DFT results

Within DFT (r2SCAN), Be_In at the (0001) I1 stacking fault in InN (P63mc, No. 186) (q = -1) (remark: not checked against measurements) is found to have a segregation energy (on the site nearest the fault plane, negative if bound, from the side of the polar fault on which the guest's energy is lower) of 0.109 eV and a segregation energy (on the lowest site near the fault, negative if bound, from the side of the polar fault on which the guest's energy is lower) of 0.002 eV. C-substituted NiSi2(111) (Si-terminated, one Si → C, site depth 3.0 Å) (C shifts off the site during geometry optimization) was studied in rev-vdW-DF2 (remark: this method missed its lab check on pure metals; a whole plane shifted sideways, so it may depend on the slab's size; reference state: a whole plane shifted sideways, so it may depend on the slab's size), where its segregation energy (from the like site 4.6 Å deep, negative if this site is favored) equals -0.07 eV. Rhenium replacing silver at the intrinsic stacking fault on the (111) plane in Ag (Fm-3m, No. 225) was studied in DFT (r2SCAN) (remark: not checked against measurements), where its segregation energy (on the site nearest the fault plane, negative if bound) equals 0.065 eV and its segregation energy (on the lowest site near the fault, negative if bound) equals 0.004 eV. Within HSE06 on r2SCAN geometries, carbon replacing nitrogen at the intrinsic stacking fault on the (111) plane in BN (F-43m, No. 216) (q = -1) (remark: not checked against measurements) is found to have a segregation energy (on the site nearest the fault plane, negative if bound, from the side of the polar fault on which the guest's energy is lower) of 0.020 eV and a segregation energy (on the lowest site near the fault, negative if bound, from the side of the polar fault on which the guest's energy is lower) of -0.029 eV. Within r2SCAN (VASP), Ag interstitial at the (111) ISF in Si (Fd-3m, No. 227) (q = +1) (remark: not checked against measurements) is found to have a segregation energy (on the lowest site in the fault, negative if bound) of -0.245 eV. Within DFT (r2SCAN), P_C at the (111) CTB in SiC (F-43m, No. 216) (rotational twin, charge state +1) (remark: not checked against measurements) is found to have a segregation energy (on the site nearest the fault plane, negative if bound, from the side of the polar fault on which the guest's energy is lower) of 0.041 eV and a segregation energy (on the lowest site near the fault, negative if bound, from the side of the polar fault on which the guest's energy is lower) of -0.031 eV. Within DFT (r2SCAN), copper on an aluminum site at an antiphase domain boundary lying on (110) in IrAl (Pm-3m, No. 221) (shift vector 1/2[1-11], laterally offset from the ideal fault structure) (remark: not checked against measurements; the reference site may not be converged) is found to have a segregation energy (on the site nearest the fault plane, negative if bound) of 0.776 eV and a segregation energy (on the lowest site near the fault, negative if bound) of 0.399 eV. Fluorine replacing tellurium at the intrinsic stacking fault on the (111) plane in CdTe (F-43m, No. 216) (q = +1) was studied in HSE06 on r2SCAN geometries (remark: not checked against measurements), where its segregation energy (on the site nearest the fault plane, negative if bound, from the side of the polar fault on which the guest's energy is lower) equals -0.011 eV and its segregation energy (on the lowest site near the fault, negative if bound, from the side of the polar fault on which the guest's energy is lower) equals -0.021 eV. Within PBEsol on r2SCAN geometries, Zn solute atom at an Ga lattice site near the I2 SF on (0001) of GaN (P63mc, No. 186) (q = -1) (remark: not checked against measurements) is found to have a segregation energy (on the site nearest the fault plane, negative if bound, from the side of the polar fault on which the guest's energy is lower) of 0.076 eV and a segregation energy (on the lowest site near the fault, negative if bound, from the side of the polar fault on which the guest's energy is lower) of 0.006 eV. Within RPBE on r2SCAN geometries, Be on Ru's site at the top of the slip by 1/3[1-100] on (0001) in Ru (P63/mmc) (remark: not checked against measurements; the reference site may not be converged) is found to have a segregation energy (on the site nearest the fault plane, negative if bound) of -0.415 eV. Ge_Rh at the (111) CTB in Rh (Fm-3m, No. 225) was studied in DFT (r2SCAN) (remark: not checked against measurements), where its segregation energy (on the site nearest the fault plane, negative if bound) equals -0.055 eV and its segregation energy (on the lowest site near the fault, negative if bound) equals -0.059 eV. W on Sc's site at the antiphase boundary on (111) in Al3Sc (Pm-3m) (with a shift of 1/2[1-10]) was studied in RPBE on rescaled r2SCAN geometries (VASP) (remark: not checked against measurements; the reference site may not be converged), where its segregation energy (on the site nearest the fault plane, negative if bound) equals -0.786 eV. Within r2SCAN+rVV10 on rescaled rev-vdW-DF2 geometries, one oxygen atom incorporated on the cobalt sublattice of CoSi at 3.0 Å below the Co/Si-terminated (100) face (O shifts off the site during geometry optimization) (remark: the same calculation in rev-vdW-DF2 missed its lab check on pure metals; the slab may have a lower magnetic state; run without spin, though it may be magnetic) is found to have a segregation energy (from the like site 4.3 Å deep, negative if this site is favored) of -0.45 eV. Hafnium on an aluminum site at an antiphase domain boundary lying on (112) in NiAl (Pm-3m, No. 221) (displacement vector 1/2[11-1]) was studied in RPBE on r2SCAN geometries (remark: not checked against measurements), where its segregation energy (on the site nearest the fault plane, negative if bound) equals -0.314 eV and its segregation energy (on the lowest site near the fault, negative if bound) equals -0.311 eV. Within HSE06 on r2SCAN geometries (VASP), calcium on a gallium site at an antiphase domain boundary lying on (110) in GaP (F-43m, No. 216) (translated along the interface relative to the ideal geometry, total charge -1) (remark: not checked against measurements; the reference site may not be converged) is found to have a segregation energy (on the site nearest the fault plane, negative if bound) of 0.464 eV and a segregation energy (on the lowest site near the fault, negative if bound) of -0.340 eV. Sn substituting for Pt at the unstable stacking fault for 1/6[11-2] slip on (111) in Pt (Fm-3m, No. 225) was studied in DFT (r2SCAN) (remark: not checked against measurements), where its segregation energy (on the site nearest the fault plane, negative if bound) equals -0.138 eV and its change in the fault energy per 1% of sites (estimated for a dilute random solution) equals -7.5 mJ/m². Within PBEsol on r2SCAN geometries, ruthenium on the titanium sublattice at the (001) stacking fault in TiSi2 (Fddd, No. 70) (1/4[110] shift, indexed in the cell with c > a > b) (remark: not checked against measurements) is found to have a segregation energy (on the site nearest the fault plane, negative if bound) of -0.150 eV. Within HSE06 on r2SCAN geometries, N on Se's site at the coherent twin boundary on (111) in ZnSe (F-43m) (a rotation twin, charge -1) (remark: not checked against measurements) is found to have a segregation energy (on the site nearest the fault plane, negative if bound, from the side of the polar fault on which the guest's energy is lower) of 0.018 eV and a segregation energy (on the lowest site near the fault, negative if bound, from the side of the polar fault on which the guest's energy is lower) of 0.008 eV. Zirconium replacing gold at the intrinsic stacking fault on the (111) plane in Au (Fm-3m, No. 225) was studied in PBEsol on rescaled r2SCAN geometries (VASP) (remark: not checked against measurements), where its segregation energy (on the site nearest the fault plane, negative if bound) equals 0.030 eV and its segregation energy (on the lowest site near the fault, negative if bound) equals -0.001 eV. Within DFT (r2SCAN), Mn_Nb at the (112) CTB in Nb (Im-3m, No. 229) (translated along the interface relative to the ideal geometry) (remark: not checked against measurements; the reference site may not be converged) is found to have a segregation energy (on the site nearest the fault plane, negative if bound) of -0.082 eV. Within rev-vdW-DF2, Ti-substituted IrSi(011) (Si-terminated, one Si → Ti, site depth 1.5 Å) (b < a < c setting) (remark: this method missed its lab check on pure metals; a whole plane shifted sideways, so it may depend on the slab's size; reference state: a whole plane shifted sideways, so it may depend on the slab's size) is found to have a segregation energy (from the like site 4.5 Å deep, negative if this site is favored) of 0.09 eV. Within DFT (r2SCAN), As substituting for Mo at the unstable stacking fault for 1/2[1-11] slip on (110) in Mo (Im-3m, No. 229) (remark: not checked against measurements; the reference site may not be converged) is found to have a segregation energy (on the site nearest the fault plane, negative if bound) of -0.948 eV and a change in the fault energy per 1% of sites (estimated for a dilute random solution) of -41.9 mJ/m². Within RPBE on r2SCAN geometries, Pt substituting for W at the unstable stacking fault for 1/2[11-1] slip on (112) in W (Im-3m, No. 229) (remark: not checked against measurements) is found to have a segregation energy (on the site nearest the fault plane, negative if bound) of -1.409 eV. Within r2SCAN+rVV10 on rescaled rev-vdW-DF2 geometries, C-substituted CoSi2(111) (Si-terminated, one Si → C, site depth 1.5 Å) (remark: the same calculation in rev-vdW-DF2 missed its lab check on pure metals; the thin clean slab is slightly more stable with its upper planes slid; a whole plane shifted sideways, so it may depend on the slab's size; reference state: a whole plane shifted sideways, so it may depend on the slab's size) is found to have a segregation energy (from the like site 6.1 Å deep, negative if this site is favored) of -0.10 eV. Oxygen replacing tellurium at the intrinsic stacking fault on the (111) plane in ZnTe (F-43m, No. 216) (q = 0) was studied in PBEsol on r2SCAN geometries (remark: not checked against measurements), where its segregation energy (on the site nearest the fault plane, negative if bound) equals -0.004 eV and its segregation energy (on the lowest site near the fault, negative if bound) equals -0.008 eV. Cu on Ir's site at the intrinsic stacking fault on (111) in Ir (Fm-3m) was studied in RPBE on r2SCAN geometries (remark: not checked against measurements), where its segregation energy (on the site nearest the fault plane, negative if bound) equals -0.260 eV. Ga solute atom at an Al lattice site near the I2 SF on (0001) of AlN (P63mc, No. 186) (q = 0) was studied in HSE06 on r2SCAN geometries (remark: not checked against measurements), where its segregation energy (on the site nearest the fault plane, negative if bound) equals -0.077 eV. Ruthenium on an aluminum site at an antiphase domain boundary lying on (112) in RuAl (Pm-3m, No. 221) (shift vector 1/2[11-1], laterally offset from the ideal fault structure) was studied in PBEsol on r2SCAN geometries (remark: not checked against measurements; the guest's magnetic state differs between sites; may be too low, as whole planes slid), where its segregation energy (on the site nearest the fault plane, negative if bound) equals -1.176 eV. Al_In at the (111) CTB in InAs (F-43m, No. 216) (rotational twin, charge state 0) was studied in PBEsol on r2SCAN geometries (remark: not checked against measurements), where its segregation energy (on the site nearest the fault plane, negative if bound) equals 0.011 eV and its segregation energy (on the lowest site near the fault, negative if bound) equals -0.007 eV. Within RPBE on rescaled rev-vdW-DF2 geometries, substitutional Ge on the Si site 0.6 Å below the Ni-terminated δ-Ni2Si(100) surface (b < a < c setting) (remark: the same calculation in rev-vdW-DF2 missed its lab check on pure metals) is found to have a segregation energy (from the like site 3.5 Å deep, negative if this site is favored) of -0.54 eV. Mo_Cu at the ESF on the (111) plane in Cu (Fm-3m, No. 225) was studied in PBEsol on r2SCAN geometries (remark: not checked against measurements), where its segregation energy (on the site nearest the fault plane, negative if bound) equals 0.010 eV and its segregation energy (on the lowest site near the fault, negative if bound) equals -0.003 eV. O in place of one Ti atom 2.2 Å below the TiN(100) surface (O shifts off the site during geometry optimization) was studied in rev-vdW-DF2 (remark: this method missed its lab check on pure metals; run without spin, though it may be magnetic; reference state: run without spin, though it may be magnetic), where its segregation energy (from the like site 4.2 Å deep, negative if this site is favored) equals -1.40 eV.